Simulation summary

Compound & Space group & System & Functional & Remark & Calculated band gap [eV] & experiment \\
\hline
tetragonal Ga2Ru2Sr & I4/mmm & - & DFT-r2SCAN & - & 0.00 & - \\
monoclinic BiCs4O5P & Cm & - & DD-RSH-CAM & - & 3.72 & - \\
PbHg4S2Se3 & Imm2 & - & DFT-PBEsol & doubtful: the gap is so narrow that the bands may be crossed or inverted & 0.03 & - \\
gamma-titanium aluminide & P4/mmm & shear strain of +3% between the [110] and [001] directions & DFT-HSE06 & - & 0.00 & unstrained TiAl (phase not stated): band gap = 0 eV (metallic, no gap) \\